Calculated properties

| formula | symmetry | method | result |
|---|---|---|---|
| Sr2Mg4Sn3Ge | P-4m2 | r2SCAN meta-GGA | mean interband ε″ (800–2500 nm) 8.0 |
| CsNpGeI6 | C2 | r²SCAN+rVV10 | μ_Np 3.85 Bohr magnetons |
| TiCoCuZn | F-43m | r2SCAN meta-GGA | unscreened Drude plasma energy 3.69 eV; lowest plasmon energy 14.85 eV; absorptance averaged over the solar spectrum in the opaque limit 46 %; visible light transmittance of a 10 nm film 24 %; mean interband ε″ (800–2500 nm) 34 |
| Sc3PtIn2 | Cmmm | r2SCAN meta-GGA | mean Bader effective charge QB of Sc 1.48 e; mean Bader effective charge QB of Pt -2.27 e; mean Bader effective charge QB of In -1.09 e |